First-principles data

## amorphous SiO2 slab bearing 4.1 OH per square nanometer of surface, band of the O-H stretch of OH bonded to Si (one mode per cell) at the reacting site after the step O-H* + (O)2Hf(C5H5)(NMe2)* → (O)3Hf(C5H5)* + HNMe2 (earlier: HfCp(NMe2)3 binds at O-H and loses NMe2 as HNMe2, then the grafted group loses NMe2 as HNMe2 to another O-H), 1.5 nm² cell
PBEsol results
remark: not checked against measurements; one small patch, and a learned potential made the glass; the product may have lower forms; rough, from few k-points
sum of the two in-plane components of the infrared intensity per cell: 180 km/mol

## hydroxylated m-HfO2(-111) with 2.3 terminal and 2.3 bridging OH groups per nm², band of the O-H stretch of OH bonded to Hf (one mode per cell) at the reacting site before the step O-H* + MoOCl4 → O-MoOCl3* + HCl, 1.3 nm² cell
PBEsol results
remark: not checked against measurements; other bonds also changed, which the equation doesn't show; rough, from few k-points
sum of the two in-plane components of the infrared intensity per cell: 9.9 km/mol

## β-Si3N4(0001) functionalized with NH2 at 6.0/nm² and NH at 6.0/nm², band of the bend of NH bonded to two Si (mixed with the torsion of NH2 bonded to Si; the 3rd highest in wavenumber of 3 such; one mode per cell) at the reacting site before the step N-HfCl3* + NH3 → N-HfCl2(NH2)* + HCl (earlier: HfCl4 binds at N-H and loses Cl as HCl), 1.5 nm² cell
r²SCAN+rVV10 results
remark: not checked against measurements
IR intensity per cell with the field normal to the surface: 0.5 km/mol

## amorphous InGaZnO4 slab bearing 6.9 OH per square nanometer of surface, band of the bend of OH bonded to Ga (mixed with the bend of OH bonded to two Zn; the higher in wavenumber of 2 such; one mode per cell) at the reacting site after the step O-HfCl3* + H2O → O-HfCl2(OH)* + HCl (earlier: HfCl4 binds at O-H and loses Cl as HCl), 1.2 nm² cell
rev-vdW-DF2 results
remark: not checked against measurements; one small patch, and a learned potential made the glass; other bonds also changed, which the equation doesn't show; the product may have lower forms
IR intensity per cell with the field normal to the surface: 0.6 km/mol

## Si(110) slab with H atoms on the remaining surface sites, band of the Ge-Si stretch of SiH2 bonded to Cl and Ge (one mode per cell) at the reacting site after the step SiH2Cl2(g) → SiH2Cl* + Cl* (at two bonded surface atoms (bare Si and bare Ge)), 1.3 nm² cell
rev-vdW-DF2 results
remark: not checked against measurements; the product may have lower forms; less sure, as it couples to atoms that were held
IR intensity per cell with the field normal to the surface: 0.0 km/mol

## bare Mo(110), band of the bend of CH bonded to two C and three Mo (mixed with the bend of CH bonded to two C, Mo and Pt; the 2nd highest in wavenumber of 4 such; one mode per cell) at the reacting site after the step Pt(MeCp)Me3 → Pt(MeCp)Me2* + Me*, 1.1 nm² cell
rev-vdW-DF2 results
remark: not checked against measurements; other bonds also changed, which the equation doesn't show; the product may have lower forms
IR intensity per cell with the field normal to the surface: 0.8 km/mol

## ruthenium(0001) carrying a quarter monolayer of oxygen in hcp hollows, (2×2), band of the antisymmetric Ru-C stretch of CH bonded to two C and Ru (the lower in wavenumber of 2 such; 3 modes per cell) at the reacting site after the step RuCp2 → C10H9Ru* + H* (RuCp2 dissociates at a C-H bond of a ring), 1.0 nm² cell
r²SCAN+rVV10 results
remark: not checked against measurements; the product may have lower forms
IR intensity per cell with the field normal to the surface: 3.3 km/mol